A defect pair of fluorine substituting for oxygen and titanium substituting for magnesium in rock salt MgO (most favourable atomic arrangement for each defect charge) was studied in DFT (r2SCAN) (remark: the supercell may bias an open shell's anisotropy; not checked against measurements), where its lower bound over defect orientations of the formation energy change per unit tensile biaxial strain in the (001) plane, defect charge 0 equals -162 meV/%, its upper bound over defect orientations of the formation energy change per unit tensile biaxial strain in the (001) plane, defect charge 0 equals -101 meV/%, its lowest slope of formation energy vs. tensile strain among defect orientations, uniaxial stress along [110], charge 0 equals -91 meV/% and its dE_f/dε for uniaxial stress ∥ [110] (ε > 0 in tension, q = 0, max. over orientations) equals -20 meV/%.

Within hybrid DFT (HSE06), a defect pair of calcium substituting for hafnium and tungsten substituting for hafnium in monoclinic HfO$_2$ (most favourable atomic arrangement for each defect charge) (remark: the supercell may bias an open shell's anisotropy; not checked against measurements) is found to have a dE_f/dε_∥ ((001) biaxial strain, tension positive, charge state -1, E$_F$ = E$_{VBM}$) of -82 meV/% and a strain derivative of the defect formation energy under uniaxial tension along [100], charge state -1, Fermi level at the VBM of -61 meV/%.

Within DD-r2SCAN, a defect pair of fluorine substituting for oxygen and titanium substituting for hafnium in HfO$_4$Zr in Pc, no. 7 (alloy with ordered site occupancies, energetically preferred defect structure taken separately for each charge) (remark: the supercell may bias an open shell's anisotropy; not checked against measurements) is found to have a dE_f/dε_∥ ((001) biaxial strain, tension positive, charge state -1, E$_F$ = E$_{VBM}$) of -22 meV/% and a strain derivative of the defect formation energy under uniaxial tension along [100], charge state -1, Fermi level at the VBM of 19 meV/%.

Within hybrid DFT (HSE06), a defect pair of a silicon-on-hafnium antisite defect and a vacant hafnium site in zircon-type HfO$_4$Si (most favourable atomic arrangement for each defect charge) (remark: the supercell may bias an open shell's anisotropy; not checked against measurements) is found to have a rate of change of formation energy with (001) in-plane biaxial tensile strain at charge 0 of 23 meV/%, a lowest slope of formation energy vs. tensile strain among defect orientations, uniaxial stress along [100], charge 0 of -37 meV/% and a dE_f/dε for uniaxial stress ∥ [100] (ε > 0 in tension, q = 0, max. over orientations) of 59 meV/%.